Formula & Space group & Theory & Distance to the next valence band [eV] \\
\hline
Fr3GaO3 & C2/m & r2SCAN+rVV10 & 0.00 \\